Compound  Symmetry  Method  Remark  Result
monoclinic strontium zinc antimonide (Sr<sub>2</sub>Zn<sub>2</sub>Sb<sub>3</sub>)  C2/m  r²SCAN+rVV10  -  electron effective mass along b 0.13 m₀; electron effective mass along a direction 11° from the reciprocal axis c* 0.37 m₀; effective mass m<sub>n</sub>* for electrons 11° away from the a axis 1.2 m₀
rhombohedral magnesium cobalt chromium sulfide (Mg<sub>2</sub>CoCr<sub>3</sub>S<sub>8</sub>)  R-3m  r2SCAN  -  total magnetic moment per atom 0.0 μB per atom
hexagonal HfTi<sub>5</sub> intermetallic  P-62m  r2SCAN  metallic, and in good metals electrons carry most of the heat  K/G 2.29; P-wave velocity V<sub>P</sub> 5.35 km/s; shear wave velocity 2.81 km/s; average acoustic velocity 3.15 km/s; Debye temp. 356 K; amorphous limit of the lattice thermal conductivity 0.88 W m⁻¹ K⁻¹
C6H6BFO2  P21/c  r²SCAN+rVV10 shifted to the HSE06 gap  -  threshold energy for direct absorption of 1 per micrometer 4.87 eV; theoretical onset energy in excess of the band gap E<sub>g</sub> 0.01 eV; threshold energy for direct absorption of 10 per micrometer 4.92 eV; direct absorption coefficient at 589 nm 0.00 per μm; η<sub>max</sub> of an ideal 0.5 μm thick solar cell (direct transitions only) 0.0 %